Calculated properties

amorphous WO3 with an OH density of 4.1 nm⁻², as a model of native W oxide, reaction O-H* + Hf(NEtMe)4 → O-Hf(NEtMe)3* + HNEtMe (Hf(NEtMe)4 = tetrakis(ethylmethylamido)hafnium), simulation cell cross-section 1.46 nm² by optB88-vdW//r²SCAN+rVV10 (remark: not checked against measurements; one patch of a glass that a learned potential made) → adsorbed-product state energy with respect to the isolated reactants -2.72 eV, reaction energy from the separated reactants to the separated products -1.69 eV, ΔE, separated reactants → separated products, annealed surface -2.20 eV, by-product desorption energy 1.03 eV
bare Mo(110), reaction Ru(EtCp)2 → C14H17Ru* + H* (by C-H scission; Ru(EtCp)2 = bis(ethylcyclopentadienyl)ruthenium) at a full inhibitor layer of ethanol (bound by EtOH → C2H5O* + ½ H2; 5.9 per nm²), 1.54 nm² cell by rev-vdW-DF2//r²SCAN+rVV10 (remark: not checked against measurements) → adsorbed-product state energy with respect to the isolated reactants -0.05 eV
the reaction SiICH3* → SiCH3* + I* on Si-terminated PtSi(011) (axes b < a < c) by r²SCAN+rVV10//rev-vdW-DF2 (remark: not checked against measurements) → reaction energy for separately adsorbed reactants and products -0.40 eV
AlCl* dissociation to Al* and Cl* on Al-terminated RuAl(100) by optB88-vdW//rev-vdW-DF2 (remark: this method puts whole depositions too far uphill) → reaction energy for separately adsorbed reactants and products -0.11 eV
amorphous SiO2 with 1.4 free OH per nm², etch step (*O)3SiF + HF(g) + HF(g) → (*O)2SiF2 + *OH + HF(g) (HF breaking the Si-O back bond, with a second HF as the proton's relay), at the Si that starts bonded to F at 1.58, O at 1.62, O at 1.64 and O at 1.66 Å, whose 1.66 Å bond breaks, 1.45 nm² cell by HSE06-D3(BJ)//r²SCAN+rVV10 with a ωB97M-V cluster correction (remark: not checked against measurements; one patch of a glass that a learned potential made; one site of one small amorphous model; the surface is metastable, as it has a lower form) → reaction energy from separated reactants to separated products -1.88 eV, energy of reaction from infinitely separated reactants to surface-bound products prior to desorption -2.16 eV, desorption energy of the gas-phase product 0.28 eV
amorphous MoO3 with 4.1 OH per nm² (a model of molybdenum's native oxide), reaction Ru(tmm)(CO)3 → Ru(tmm)(CO)2* + CO (Ru(tmm)(CO)3 = tricarbonyl(trimethylenemethane)ruthenium) at a full inhibitor layer of (dimethylamino)trimethylsilane (bound by SiMe3(NMe2) + H* → SiC3H9* + C2H7N; 2.7 per nm²), less one molecule per cell,, 1.46 nm² cell by rev-vdW-DF2//r²SCAN+rVV10 (remark: not checked against measurements; one patch of a glass that a learned potential made) → adsorbed-product state energy with respect to the isolated reactants 0.48 eV, reaction energy from the separated reactants to the separated products 0.63 eV
a-Al2O3 slab with 7.2 surface OH per nm², reaction [C2H3O2]* + Ru(tmm)(CO)3 → [C2H3O2]Ru(tmm)(CO)2* + CO (Ru(tmm)(CO)3 = tricarbonyl(trimethylenemethane)ruthenium) at a full inhibitor layer of acetic acid (bound by AcOH + OH* → C2H3O2* + H2O; 5.4 per nm²), less one molecule per cell,, simulation cell cross-section 1.11 nm² by HSE06-D3(BJ)//r²SCAN+rVV10 (remark: not checked against measurements; one patch of a glass that a learned potential made; the reference layer relaxed to a lower form; the slab has a lower form) → adsorbed-product state energy with respect to the isolated reactants 0.57 eV, reaction energy from the separated reactants to the separated products 0.83 eV
the reaction CH3CH(CH3)OH* → CH3C(CH3)OH* + H* on Rh(111) by RPBE//rev-vdW-DF2 (remark: not checked against measurements) → reaction energy for separately adsorbed reactants and products 0.32 eV
reaction Ru(cyclo[CCHCHCHCH])(Cp)* → Ru(Cp)* + cyclo[CCHCHCHCH]* on Ru/Si-terminated CsCl-type RuSi(110) by RPBE//rev-vdW-DF2 (remark: this method puts whole depositions too far uphill) → reaction energy for separately adsorbed reactants and products 0.26 eV
decomposition of adsorbed COOH to adsorbed CO and adsorbed OH on the W(110) surface by RPBE//rev-vdW-DF2 (remark: not checked against measurements) → reaction energy for separately adsorbed reactants and products -0.98 eV
surface reaction C5H5* → cyclo[CCHCHCHCH]* + H* over Ni(111) by optB88-vdW//rev-vdW-DF2 (remark: not checked against measurements) → reaction energy for separately adsorbed reactants and products 0.72 eV
the reaction CH3CH2I* → CH2CH2I* + H* on Ir(111) by rev-vdW-DF2 (remark: not checked against measurements) → reaction energy for separately adsorbed reactants and products -0.15 eV
the reaction AlH3(N(CH3)3)* → AlH2(N(CH3)3)* + H* on Al/Co-terminated CoAl(110) by optB88-vdW//rev-vdW-DF2 (remark: this method puts whole depositions too far uphill) → reaction energy for separately adsorbed reactants and products -0.03 eV
the reaction MoF* → Mo* + F* on Si-terminated hexagonal MoSi2(10-11) by optB88-vdW//rev-vdW-DF2 (remark: this method puts whole depositions too far uphill) → reaction energy for separately adsorbed reactants and products 0.56 eV
bare Ru(0001), reaction TaCl5 → TaCl4* + Cl* at a full inhibitor layer of aniline (bound by aniline → C6H6N* + ½ H2; 1.9 per nm²), 1.57 nm² cell by rev-vdW-DF2//r²SCAN+rVV10 (remark: not checked against measurements; the inhibitors move aside, over an unknown barrier) → adsorbed-product state energy with respect to the isolated reactants -2.46 eV
reaction BC* → B* + C* on Si-terminated IrSi(011) (axes b < a < c) by RPBE//rev-vdW-DF2 (remark: not checked against measurements; the surface itself rearranges) → reaction energy for separately adsorbed reactants and products 0.76 eV
the reaction Hf(Cp)* → Hf(cyclo[CCHCHCHCH])* + H* on Si-terminated HfSi(210) (axes b < c < a) by r²SCAN+rVV10//rev-vdW-DF2 (remark: this method puts whole depositions too far uphill) → reaction energy for separately adsorbed reactants and products 0.35 eV
the reaction CNH* → CN* + H* on Al-terminated Al3Ti(110) by RPBE//rev-vdW-DF2 (remark: not checked against measurements) → reaction energy for separately adsorbed reactants and products 0.11 eV
bond scission of adsorbed CCCHCHCHCHCHO that gives CHCHCHCHCHCC* and O* on copper (111) by r²SCAN+rVV10//rev-vdW-DF2 (remark: not checked against measurements) → reaction energy for separately adsorbed reactants and products 0.90 eV
the reaction Mo((CH3)3CN)2(N(CH3)2)2(NH3)* → Mo((CH3)3CN)2(HN(CH3)2)(N(CH3)2)(NH2)* on Mo/N-terminated β-Mo2N(001) by RPBE//rev-vdW-DF2 (remark: this method puts whole depositions too far uphill; the program warned about an electronic state) → reaction energy for separately adsorbed reactants and products -0.37 eV
a-TiO2 slab with 4.1 surface OH per nm², reaction C4H10O3P* + H2 → BuPO3H2 + H* at a full inhibitor layer of butylphosphonic acid (bound by BuPO3H2 + OH* → PC4H10O3* + H2O; 3.4 per nm²), simulation cell cross-section 1.46 nm² by rev-vdW-DF2//r²SCAN+rVV10 (remark: r2SCAN+rVV10 missed its lab check on layers' densities and losses; one patch of a glass that a learned potential made) → adsorbed-product state energy with respect to the isolated reactants 1.80 eV, reaction energy from the separated reactants to the separated products 3.17 eV, by-product desorption energy 1.37 eV
CH3NH2* dissociation to CH3NH* + H* on Ni-terminated δ-Ni2Si(100) (cell axes ordered b < a < c) by RPBE//rev-vdW-DF2 (remark: not checked against measurements) → reaction energy for separately adsorbed reactants and products 0.37 eV
β-Si3N4(0001) with mixed OH/NH termination (6.0 and 6.0 groups per nm², respectively), reaction O-H* + Hf(NMe2)4 → O-Hf(NMe2)3* + HNMe2 (Hf(NMe2)4 = tetrakis(dimethylamido)hafnium) at a full inhibitor layer of bis(dimethylamino)dimethylsilane (bound by SiMe2(NMe2)2 + H* → SiC4H12N* + C2H7N; 2.0 per nm²), less one molecule per cell,, simulation cell cross-section 1.50 nm² by rev-vdW-DF2//r²SCAN+rVV10 (remark: not checked against measurements; the slab has a lower form) → adsorbed-product state energy with respect to the isolated reactants -1.46 eV
CH3C(CH)NCCH(ads) → CH3C(C)NCCH(ads) + H(ads) on CoSi(100) with mixed Co/Si termination by RPBE//rev-vdW-DF2 (remark: not checked against measurements) → reaction energy for separately adsorbed reactants and products 0.88 eV
the reaction TiNI3* + H* → TiNI2* + HI* on N/Ti-terminated TiN(100) by rev-vdW-DF2 (remark: this method puts whole depositions too far uphill) → reaction energy for separately adsorbed reactants and products 1.34 eV
reaction Al(N(CH3)2)(C2H5)* → Al(N(CH3)2)* + C2H5* on Al-terminated γ-TiAl(110) by r²SCAN+rVV10//rev-vdW-DF2 (remark: this method puts whole depositions too far uphill; the slab's lower magnetic state isn't used) → reaction energy for separately adsorbed reactants and products 0.92 eV
the reaction CH3C(CH2)N* + O* → CH3C(CH)N* + OH* on Co(0001) by rev-vdW-DF2 (remark: not checked against measurements) → reaction energy for separately adsorbed reactants and products 0.30 eV
hydroxylated monoclinic HfO2(-111), with 2.3 terminal OH and 2.3 bridging OH per nm², reaction O-H* + MoF6 → O-MoF5* + HF (first ligand exchange), 1.31 nm² cell by HSE06-D3(BJ)//r²SCAN+rVV10 (remark: not checked against measurements) → ΔE_rxn from the separated reactants to the separated products, at the most favourable site found -2.32 eV
reaction (Cp)* → CHCHCHCHCH* on Si-terminated MnP-type RhSi(011) (axes b < a < c) by rev-vdW-DF2 (remark: not checked against measurements) → reaction energy for separately adsorbed reactants and products 0.46 eV
the reaction Al(iPr-amd)(C2H5)2* → Al(iPr-amd)(C2H5)* + C2H5* on Al/Ni-terminated NiAl(110), iPr-amd: N,N'-diisopropylacetamidinate by rev-vdW-DF2 (remark: this method puts whole depositions too far uphill) → reaction energy for separately adsorbed reactants and products -0.38 eV
fluorinated w-ZnO(10-10) (11.9 F/nm²), ligand transfer F* + Zn(C2H5)2 → C2H5* + ZnF(C2H5), which hands C2H5 to a top Zn atom (originally bonded to 4 F and 1 O), 1.34 nm^2 surface supercell by r²SCAN+rVV10 (remark: not checked against measurements; other bonds change too; the surface is metastable, as it has a lower form) → reaction energy from the separated reactants to the separated products 0.31 eV, energy change from the separated reactants to the products as adsorbed, desorption not included -0.64 eV, E_des of the gaseous product 0.95 eV
*NH3 → *NH2 + *H on NbSi2(10-12) (Si-terminated) by rev-vdW-DF2 (remark: not checked against measurements) → reaction energy for separately adsorbed reactants and products -0.83 eV